DFT results

Crystal, Symmetry, Case, Functional, Remark, Result, experimental value
Ruddlesden-Popper Sr2TiO4, I4/mmm, "(100) surface, 5.8 Å film", r2SCAN+SOC, -, computed Eg^dir 2.541 eV, -
monoclinic BaN3Cl (010) surface, "P2_1/m, no. 11", film thickness 6.7 Å, HSE06, -, computed Eg^dir 5.330 eV, -
orthorhombic KH2N (010) surface, "P2_12_12, no. 18", film thickness 10.5 Å, PBEsol+D3(BJ), -, computed Eg^dir 1.962 eV, -
orthorhombic AuAsTe, "Pca2_1, no. 29", "atomically thin sheet, layer number N = 1", HSE06+D3, -, computed Eg^dir 1.153 eV, -
tetragonal Li2MgTiO4 (100) surface, "I-4m2, no. 119", film thickness 8.1 Å, HSE06, -, computed Eg^dir 4.981 eV, -
monoclinic Y2Sc2AlN5 (100) surface, "C2/m, no. 12", film thickness 14.1 Å, HSE12s, -, computed Eg^dir 0.429 eV, -
orthorhombic BaMgSi (010) surface, "Pnma, no. 62", film thickness 9.5 Å, LDA, -, computed Eg^dir 0.188 eV, -
tetragonal NaAlI4, "I-4, no. 82", -, HISS+SOC, -, computed Eg^dir 5.101 eV, -
orthorhombic AgAlTe2 (100) surface, "Pmn2_1, no. 31", film thickness 8.8 Å, HSE06, -, computed Eg^dir 2.225 eV, "bulk AgAlTe2 (chalcopyrite, I-42d): band gap = 2.27 eV (direct)"
Mg2PbS3, -, "(11-20) film, about 8 Å thick (on the ordered crystal's own axes), with Sn for the outermost Pb", PBEsol, -, computed Eg^dir 1.535 eV, -
monoclinic TiGa2F8, "C2/m, no. 12", -, LDA, -, computed Eg^dir 2.383 eV, -
orthorhombic ordered Cd0.8Hg0.2S0.8Te0.2 (010) surface, "Imm2, no. 44", film thickness 8.5 Å, PBEsol, -, computed Eg^dir 0.851 eV, -
monoclinic Na2CN2 (100) surface, "C2/m, no. 12", film thickness 9.5 Å, r2SCAN, -, computed Eg^dir 3.185 eV, -
monoclinic LiAuS2 (100) surface, "C2/m, no. 12", film thickness 16.8 Å, PBEsol, doubtful: two programs disagree under PBEsol, computed Eg^dir 0.860 eV, -
InSiTe3, C2/m, -, LDA, -, computed Eg^dir 0.565 eV, -
rhombohedral ordered Ca2NCl0.5I0.5, "R-3m, no. 166", -, HSE06, -, computed Eg^dir 3.529 eV, -
monoclinic Al3BNP3 (010) surface, "Cm, no. 8", film thickness 5.2 Å, HSE06, -, computed Eg^dir 0.888 eV, -
cubic CdO (111) surface, "Pm-3n, no. 223", film thickness 5.4 Å, HSE06, -, computed Eg^dir 2.470 eV, bulk CdO (Fm-3m): smallest direct gap = 2.35 eV (295 K)
trigonal ordered Rb0.5K2.5As (11-20) surface, "P3m1, no. 156", film thickness 8.7 Å, r2SCAN, doubtful: the gap is so narrow that the bands may be crossed or inverted, computed Eg^dir 0.088 eV, -
orthorhombic Sc2Te3 (001) surface, "Fddd, no. 70", film thickness 18.2 Å, HSE06, -, computed Eg^dir 1.038 eV, -
monoclinic Ag2PdF4 (010) surface, "P2_1/c, no. 14", film thickness 8.7 Å, HSE06, -, computed Eg^dir 3.353 eV, -
BaScAgS2Se, Cmcm, -, HSE06, -, computed Eg^dir 2.089 eV, -
InGa2Te3, Cm, -, HSEsol+SOC, -, computed Eg^dir 1.304 eV; hole conductivity effective mass (directional harmonic mean) 0.301 m_e, -
monoclinic NbOBr2, "C2, no. 5", "atomically thin sheet, 2-layer slab", r2SCAN+D3(BJ)-ATM, -, computed Eg^dir 1.306 eV, -
monoclinic TiPtSe4, "C2/m, no. 12", -, rVV10, doubtful: the gap is so narrow that the bands may be crossed or inverted, computed Eg^dir 0.266 eV, -
CdHgSe2, Cm, "(010) surface, 6.5 Å film", HSE06, -, computed Eg^dir 1.802 eV, -
orthorhombic In2AlAs3 (110) surface, "C222_1, no. 20", film thickness 5.6 Å, HISS, "doubtful: the cells may differ in a second way, such as a distortion that only some of them made, so their differences needn't come from the stated change", computed Eg^dir 1.275 eV, -
MoSSe, R3m, "sheet, 1 layer", LDA (VWN), -, computed Eg^dir 1.694 eV, -
tetragonal BeZnTe2 (110) surface, "I-42d, no. 122", film thickness 4.1 Å, WC, -, computed Eg^dir 2.752 eV, -
AlNbO4, C2/c, "(010) surface, 15.1 Å film", PBEsol, -, computed Eg^dir 2.720 eV, -
trigonal InAl2NAs2 (11-20) surface, "P3m1, no. 156", film thickness 5.8 Å, PBEsol, -, computed Eg^dir 0.708 eV, -
Ba2MgS2I2, I4/mmm, "(100) surface, 5.0 Å film", vdW-DF3-opt1, -, computed Eg^dir 2.851 eV, -